Calculated properties

BaPbTa15O32 in R3 was studied in PBEsol (remark: doubtful: the cell and its end members may not have kept one structure), where its E_mix (ref. Ba2Ta15O32 and Pb2Ta15O32, both R-3) equals 1.055 meV per atom.